DFT results

| Formula | Space group | Method | Remark | Result |
|---|---|---|---|---|
| LaNiPdSnAs | P4/nmm, no. 129 | r²SCAN | - | states at the Fermi level per eV per atom of its element (La 5d) 0.51; states at the Fermi level per eV per atom of its element (La 4f) 0.069; states at the Fermi level per eV per atom of its element (Ni 3d) 0.58; states at the Fermi level per eV per atom of its element (Pd 4d) 0.31; states at the Fermi level per eV per atom of its element (Sn 5s) 0.028; states at the Fermi level per eV per atom of its element (Sn 5p) 0.49 |
| PbBiCu4FeS6 | Pmc21, no. 26 | r²SCAN | - | field gradient Vzz (Fe) -2.80 ×10²¹ V/m²; field gradient's asymmetry (Fe) 0.05 |
| La2CoC4 | Ibam | r²SCAN | - | quadrupole coupling size (Co) 49.9 MHz; highest NQR line (Co) 10.5 MHz |
| Pd4Ga3Si | R3, no. 146 | r²SCAN | - | field gradient Vzz (Ga) -5.17 ×10²¹ V/m²; field gradient's asymmetry (Ga) 0.16; quadrupole coupling size (Ga) 21.4 MHz; highest NQR line (Ga) 10.7 MHz; field gradient Vzz (Si) -3.31 ×10²¹ V/m²; field gradient's asymmetry (Si) 0.00 |
| KZnNpSe3 | Cmcm, no. 63 | r²SCAN+rVV10 | - | effective density of valence states at 300 K 5.5e+19 per cm³; distance to the next valence band of its spin 0.00 eV; distance to the valence top of the other spin 1.78 eV |
| BaLa2BeO5 | P21/c, no. 14 | r²SCAN | - | nearest neighbours (Be–O) 1.63 Å; nearest neighbours (La–O) 2.43 Å; nearest neighbours (Ba–O) 2.71 Å |
| Ba2InF8 | P-1, no. 2 | r²SCAN | - | mean Bader charge (Ba) 1.75 e; mean Bader charge (In) 2.18 e; mean Bader charge (F) -0.71 e |
| C2H4Cl2 | Pnma | r²SCAN+rVV10 | - | mean Bader basin volume (C) 8.7 Å³; mean Bader basin volume (H) 6.2 Å³; mean Bader basin volume (Cl) 28.6 Å³ |
| La2IrPtIn4 | Amm2, no. 38 | r²SCAN | - | nearest neighbours (Pt–In) 2.80 Å; nearest neighbours (Ir–In) 2.81 Å; nearest neighbours (La–Ir) 2.93 Å; nearest neighbours (La–Pt) 3.01 Å |
| Ba2BiPaO6 | Fm-3m, no. 225 | r²SCAN | - | nearest neighbours (Pa–O) 2.16 Å; nearest neighbours (Bi–O) 2.31 Å; nearest neighbours (Ba–O) 3.16 Å |
| Fr2TlInF6 | Fm-3m | r²SCAN | - | electrons per atom (filled shells, Tl 6s) 1.9; band centre from the valence band top (filled shells, Tl 6s) -2.00 eV; electrons per atom (filled shells, Tl 6p) 0.5; band centre from the valence band top (filled shells, Tl 6p) -3.85 eV; electrons per atom (filled shells, In 5s) 0.4; band centre from the valence band top (filled shells, In 5s) -5.39 eV |
| SrNi2Al | P63/mmc, no. 194 | r²SCAN | - | formation energy -0.32 eV per atom |
| ZrRuB4 | Pbam | r²SCAN | - | nearest neighbours (B–B) 1.69 Å; nearest neighbours (Ru–B) 2.21 Å; nearest neighbours (Zr–B) 2.55 Å |
| Na2RuCl6 | P21/c, no. 14 | HSE | - | theoretical least direct gap 1.92 eV |
| C20H18Br4Cl2I2N2O2 | P-1, no. 2 | r²SCAN+rVV10 | - | mean Bader basin volume (Cl) 29.0 Å³ |
| NaTiP2O7 | P21/c | r²SCAN+U | - | effective density of valence states at 300 K 6.2e+20 per cm³; distance to the next valence band of its spin 0.00 eV; distance to the valence top of the other spin 2.69 eV |
| ZrTi2Ni2Pd2As4 | Pm, no. 6 | r²SCAN | - | plasma frequency 0.87 eV; rms Fermi velocity 1.97 ×10⁵ m/s; resistivity times mean free path 134 ×10⁻¹⁶ Ω m²; lowest plasma frequency 0.64 eV; highest plasma frequency 1.07 eV; resistivity times mean free path along best axis 86.7 ×10⁻¹⁶ Ω m² |
| ScNi6B4 | I-42m, no. 121 | r²SCAN | - | electrons per atom (filled shells, Sc 3d) 1.9; band centre from the Fermi level (filled shells, Sc 3d) -3.44 eV; electrons per atom (filled shells, Ni 3d) 8.8; band centre from the Fermi level (filled shells, Ni 3d) -2.57 eV; electrons per atom (filled shells, B 2p) 2.8; band centre from the Fermi level (filled shells, B 2p) -5.87 eV |
| Heusler ScPt2In | - | r²SCAN | metallic, and in good metals electrons carry most of the heat | bulk over shear modulus 5.75; longitudinal sound speed 3.87 km/s; transverse sound speed 1.45 km/s; mean sound speed 1.65 km/s; Debye temperature 189 K; minimum lattice thermal conductivity 0.56 W/(m K) |
| LaPt3Au2 | P6/mmm, no. 191 | r²SCAN | - | permittivity at 633 nm (ε1) -3.4; permittivity at 633 nm (ε2) 23 |
| MgPdPt14 | P4/mmm | r²SCAN | - | electrons per atom (filled shells, Pd 4d) 9.2; band centre from the Fermi level (filled shells, Pd 4d) -2.93 eV; electrons per atom (filled shells, Pt 5d) 9.0; band centre from the Fermi level (filled shells, Pt 5d) -3.34 eV |
| Na2AgSnCl8 | P-1 | HSE | - | theoretical band gap 1.61 eV |
| IrPd2Zn5 | I4/mmm, no. 139 | r²SCAN | - | reflectance (450 nm) 45 %; reflectance (550 nm) 58 %; reflectance (633 nm) 64 %; reflectance (650 nm) 66 % |
| C14H15AlBCl4NO2 | P-1 | r²SCAN+rVV10 | - | nearest neighbours (N–H) 1.03 Å; nearest neighbours (H–C) 1.08 Å; nearest neighbours (C–O) 1.37 Å; nearest neighbours (C–C) 1.38 Å; nearest neighbours (B–O) 1.39 Å; nearest neighbours (Al–Cl) 2.14 Å |
| BaAlGe | P-6m2, no. 187 | r²SCAN | - | wavelength (dip in reflectance) 460 nm; reflectance (dip in reflectance) 32 % |
| C10H8BrNO2 | P-1, no. 2 | r²SCAN+rVV10 | - | formation energy -0.21 eV per atom |
| MoC3OS2Cl7 | Pc, no. 7 | r²SCAN+U+rVV10 shifted to the HSE06 gap | - | refractive index at 589 nm (at 39° from c) 1.85; refractive index at 589 nm (along b) 2.22; refractive index at 589 nm (at 21° from a) 2.33 |
| K2BaCd2O4 | C2/m, no. 12 | HSE | - | theoretical band gap 2.76 eV |
| TlPdH2Cl8 | P-1, no. 2 | r²SCAN+rVV10 | - | nearest neighbours (H–Cl) 1.40 Å; nearest neighbours (Pd–Cl) 2.33 Å; nearest neighbours (Tl–Cl) 2.51 Å |
| CaZn2Sn2 | P21/m, no. 11 | r²SCAN | - | formation energy -0.32 eV per atom |
| ZnGeO3 | Pmma | r²SCAN | - | electron mass (along b) 0.27 m_e; electron mass (along c) 0.36 m_e; electron mass (along a) 0.36 m_e |
| Ta2NbAl2 | P4/mbm, no. 127 | r²SCAN | - | electrons per atom (filled shells, Ta 5d) 4.1; band centre from the Fermi level (filled shells, Ta 5d) -1.94 eV; electrons per atom (filled shells, Nb 4d) 4.2; band centre from the Fermi level (filled shells, Nb 4d) -1.75 eV; electrons per atom (filled shells, Al 3p) 2.3; band centre from the Fermi level (filled shells, Al 3p) -2.90 eV |